Simulation summary

HSE06 run on polar orthorhombic (Pca21) ZrO2 with Ta on 6.25% of the cation sites and N on 3.12% of the anion sites, stress-free, one quasi-random Zr30Ta2O62N2 cell, single domain, axis 1 the long one and 3 along the polarization as counted from fluorite (remark: not checked against measurements) finished: elastic stiffness C11 = 345 GPa, elastic stiffness C22 = 406 GPa, elastic stiffness C33 = 405 GPa, elastic stiffness C23 = 132 GPa, elastic stiffness C13 = 97 GPa, elastic stiffness C12 = 129 GPa
LDA run on Li/Nb co-substituted wurtzite GaN with cation-site fractions of 8.33% Li and 8.33% Nb, stress-free, one quasi-random Ga40Li4Nb4N48 cell, single domain (remark: not checked against measurements) finished: elastic stiffness C11 = 305 GPa, elastic stiffness C12 = 131 GPa, elastic stiffness C13 = 96 GPa, elastic stiffness C33 = 290 GPa, elastic stiffness C44 = 79 GPa
LDA run on scandium-doped wurtzite AlN (8.33% of cation sites), (0001) film at -1% biaxial strain, one quasi-random Al44Sc4N48 cell, single domain (remark: not checked against measurements) finished: elastic stiffness C11 = 383 GPa, elastic stiffness C12 = 161 GPa, elastic stiffness C13 = 126 GPa, elastic stiffness C33 = 345 GPa, elastic stiffness C44 = 105 GPa
PBEsol run on Mg/Ti co-substituted wurtzite GaN with cation-site fractions of 8.33% Mg and 8.33% Ti, (0001) film at +2% biaxial strain, one quasi-random Ga40Mg4Ti4N48 cell, single domain (remark: not checked against measurements) finished: elastic stiffness C11 = 284 GPa, elastic stiffness C12 = 103 GPa, elastic stiffness C13 = 92 GPa, elastic stiffness C33 = 282 GPa, elastic stiffness C44 = 86 GPa
r2SCAN run on polar orthorhombic (Pca21) HfO2 with Gd on 6.25% of the cation sites, Sc on 6.25% of the cation sites and compensating vacancies on 3.12% of the O sites, stress-free, one quasi-random Hf28Gd2Sc2O62 cell, single domain, axis 1 the long one and 3 along the polarization as counted from fluorite (remark: not checked against measurements) finished: elastic stiffness C11 = 358 GPa, elastic stiffness C22 = 380 GPa, elastic stiffness C33 = 389 GPa, elastic stiffness C23 = 129 GPa, elastic stiffness C13 = 113 GPa, elastic stiffness C12 = 140 GPa
r2SCAN+rVV10 run on indium-doped wurtzite Al0.75Sc0.25N (8.33% of cation sites), stress-free, one quasi-random Al32Sc12In4N48 cell, single domain (remark: not checked against measurements) finished: elastic stiffness C11 = 314 GPa, elastic stiffness C12 = 144 GPa, elastic stiffness C13 = 126 GPa, elastic stiffness C33 = 251 GPa, elastic stiffness C44 = 96 GPa
PBEsol run on wurtzite GaN with Sc on 16.7% of the cation sites, (0001) film at +3% biaxial strain, one quasi-random Ga40Sc8N48 cell, single domain (remark: not checked against measurements) finished: elastic stiffness C11 = 264 GPa, elastic stiffness C12 = 99 GPa, elastic stiffness C13 = 97 GPa, elastic stiffness C33 = 234 GPa, elastic stiffness C44 = 87 GPa
r2SCAN run on wurtzite AlN with Zn on 25% of the cation sites and Si on 25% of the cation sites, stress-free, one quasi-random Al24Zn12Si12N48 cell, single domain (remark: not checked against measurements) finished: elastic stiffness C11 = 374 GPa, elastic stiffness C12 = 133 GPa, elastic stiffness C13 = 105 GPa, elastic stiffness C33 = 395 GPa, elastic stiffness C44 = 107 GPa
LDA run on polar orthorhombic (Pca21) ZrO2 with Lu on 6.25% of the cation sites and compensating vacancies on 1.56% of the O sites, (111) film at +2% biaxial strain, one quasi-random Zr30Lu2O63 cell, single domain, axis 1 the long one and 3 along the polarization as counted from fluorite (remark: not checked against measurements) finished: elastic stiffness C11 = 330 GPa, elastic stiffness C22 = 375 GPa, elastic stiffness C33 = 373 GPa, elastic stiffness C23 = 124 GPa, elastic stiffness C13 = 104 GPa, elastic stiffness C12 = 131 GPa
PBEsol run on La-doped polar orthorhombic Hf0.5Zr0.5O2 (Pca2₁) with La on 6.25% of cation sites and charge-compensating vacancies on 1.56% of O sites, (001) film at +1% biaxial strain, one quasi-random Hf15Zr15La2O63 cell, single domain, axis 1 the long one and 3 along the polarization as counted from fluorite (remark: not checked against measurements) finished: elastic stiffness C11 = 297 GPa, elastic stiffness C22 = 343 GPa, elastic stiffness C33 = 337 GPa, elastic stiffness C23 = 113 GPa, elastic stiffness C13 = 94 GPa, elastic stiffness C12 = 109 GPa
LDA run on polar orthorhombic (Pca21) Hf0.5Zr0.5O2 with Ce on 18.8% of the cation sites, stress-free, one quasi-random Hf13Zr13Ce6O64 cell, single domain, axis 1 the long one and 3 along the polarization as counted from fluorite (remark: not checked against measurements) finished: elastic stiffness C11 = 370 GPa, elastic stiffness C22 = 403 GPa, elastic stiffness C33 = 393 GPa, elastic stiffness C23 = 153 GPa, elastic stiffness C13 = 140 GPa, elastic stiffness C12 = 164 GPa
r2SCAN run on polar orthorhombic (Pca21) HfO2 with Zr on 50% of the cation sites, with the dopants filling adjacent cation planes in turn, normal to the polar phase's b axis, stress-free, Hf16Zr16O64 cell, single domain, axis 1 the long one and 3 along the polarization as counted from fluorite (remark: not checked against measurements) finished: elastic stiffness C11 = 373 GPa, elastic stiffness C22 = 404 GPa, elastic stiffness C33 = 396 GPa, elastic stiffness C23 = 130 GPa, elastic stiffness C13 = 108 GPa, elastic stiffness C12 = 143 GPa
PBEsol run on In-doped wurtzite ZnO with In on 4.17% of cation sites and charge-compensating vacancies on 2.08% of cation sites, stress-free, one quasi-random Zn45In2O48 cell, single domain (remark: not checked against measurements; the gap is narrow, which makes responses unsure) finished: elastic stiffness C11 = 185 GPa, elastic stiffness C12 = 112 GPa, elastic stiffness C13 = 94 GPa, elastic stiffness C33 = 163 GPa, elastic stiffness C44 = 35 GPa
r2SCAN+rVV10 run on polar orthorhombic (Pca21) Hf0.5Zr0.5O2 with Ga on 6.25% of the cation sites, Sc on 6.25% of the cation sites and compensating vacancies on 3.12% of the O sites, stress-free, one quasi-random Hf14Zr14Ga2Sc2O62 cell, single domain, axis 1 the long one and 3 along the polarization as counted from fluorite (remark: not checked against measurements; a more distorted form of the stress-free polar phase is lower) finished: elastic stiffness C11 = 316 GPa, elastic stiffness C22 = 369 GPa, elastic stiffness C33 = 368 GPa, elastic stiffness C23 = 126 GPa, elastic stiffness C13 = 95 GPa, elastic stiffness C12 = 121 GPa
r2SCAN+rVV10 run on Y-doped polar orthorhombic ZrO2 (Pca2₁) with Y on 6.25% of cation sites and charge-compensating vacancies on 1.56% of O sites, stress-free, one quasi-random Zr30Y2O63 cell, single domain, axis 1 the long one and 3 along the polarization as counted from fluorite (remark: not checked against measurements) finished: elastic stiffness C11 = 357 GPa, elastic stiffness C22 = 374 GPa, elastic stiffness C33 = 369 GPa, elastic stiffness C23 = 125 GPa, elastic stiffness C13 = 112 GPa, elastic stiffness C12 = 145 GPa
r2SCAN+rVV10 run on polar orthorhombic (Pca21) HfO2 with Yb on 18.8% of the cation sites and compensating vacancies on 4.69% of the O sites, stress-free, one quasi-random Hf26Yb6O61 cell, single domain, axis 1 the long one and 3 along the polarization as counted from fluorite (remark: not checked against measurements; the polar phase is strongly distorted; a more distorted form of the stress-free polar phase is lower) finished: elastic stiffness C11 = 325 GPa, elastic stiffness C22 = 417 GPa, elastic stiffness C33 = 406 GPa, elastic stiffness C23 = 138 GPa, elastic stiffness C13 = 102 GPa, elastic stiffness C12 = 135 GPa
PBEsol run on Y-doped polar orthorhombic ZrO2 (Pca2₁) with Y on 6.25% of cation sites and charge-compensating vacancies on 1.56% of O sites, (111) film at -1% biaxial strain, one quasi-random Zr30Y2O63 cell, single domain, axis 1 the long one and 3 along the polarization as counted from fluorite (remark: not checked against measurements) finished: elastic stiffness C11 = 368 GPa, elastic stiffness C22 = 370 GPa, elastic stiffness C33 = 364 GPa, elastic stiffness C23 = 130 GPa, elastic stiffness C13 = 125 GPa, elastic stiffness C12 = 158 GPa
LDA run on wurtzite-type AlN doped with hafnium on 8.33% of the cation sites and carbon on 8.33% of the anion sites, stress-free, one quasi-random Al44Hf4C4N44 cell, single domain (remark: not checked against measurements) finished: elastic stiffness C11 = 368 GPa, elastic stiffness C12 = 157 GPa, elastic stiffness C13 = 115 GPa, elastic stiffness C33 = 329 GPa, elastic stiffness C44 = 117 GPa
r2SCAN run on oxygen-deficient wurtzite Zn0.67Mg0.33O (2.08% of O sites vacant, no charge compensation), stress-free, one quasi-random Zn32Mg16O47 cell, single domain (remark: not checked against measurements) finished: elastic stiffness C11 = 200 GPa, elastic stiffness C12 = 112 GPa, elastic stiffness C13 = 100 GPa, elastic stiffness C33 = 191 GPa, elastic stiffness C44 = 44 GPa
HSE06 run on Na/In co-substituted wurtzite ZnO with cation-site fractions of 8.33% Na and 8.33% In, stress-free, one quasi-random Zn40Na4In4O48 cell, single domain (remark: not checked against measurements) finished: elastic stiffness C11 = 188 GPa, elastic stiffness C12 = 108 GPa, elastic stiffness C13 = 93 GPa, elastic stiffness C33 = 174 GPa, elastic stiffness C44 = 39 GPa
r2SCAN+rVV10 run on HfO2, polar orthorhombic phase (Pca21), (001) film at +3% biaxial strain, single domain, axis 1 the long one and 3 along the polarization as counted from fluorite (remark: not checked against measurements) finished: elastic stiffness C11 = 168 GPa, elastic stiffness C22 = 366 GPa, elastic stiffness C33 = 350 GPa, elastic stiffness C23 = 100 GPa, elastic stiffness C13 = 40 GPa, elastic stiffness C12 = 32 GPa
LDA run on Zn/Hf co-substituted wurtzite Al0.67Sc0.33N with cation-site fractions of 8.33% Zn and 8.33% Hf, stress-free, one quasi-random Al24Sc16Hf4Zn4N48 cell, single domain (remark: not checked against measurements) finished: elastic stiffness C11 = 289 GPa, elastic stiffness C12 = 170 GPa, elastic stiffness C13 = 147 GPa, elastic stiffness C33 = 116 GPa, elastic stiffness C44 = 105 GPa
LDA run on Mg/Ti co-substituted wurtzite Al0.67Sc0.33N with cation-site fractions of 2.08% Mg and 2.08% Ti, stress-free, one quasi-random Al30Sc16TiMgN48 cell, single domain (remark: not checked against measurements) finished: elastic stiffness C11 = 305 GPa, elastic stiffness C12 = 160 GPa, elastic stiffness C13 = 141 GPa, elastic stiffness C33 = 174 GPa, elastic stiffness C44 = 102 GPa
PBEsol run on Lu-doped polar orthorhombic Hf0.5Zr0.5O2 (Pca2₁) with Lu on 12.5% of cation sites and charge-compensating vacancies on 3.12% of O sites, stress-free, one quasi-random Hf14Zr14Lu4O62 cell, single domain, axis 1 the long one and 3 along the polarization as counted from fluorite (remark: not checked against measurements) finished: elastic stiffness C11 = 329 GPa, elastic stiffness C22 = 372 GPa, elastic stiffness C33 = 377 GPa, elastic stiffness C23 = 130 GPa, elastic stiffness C13 = 114 GPa, elastic stiffness C12 = 141 GPa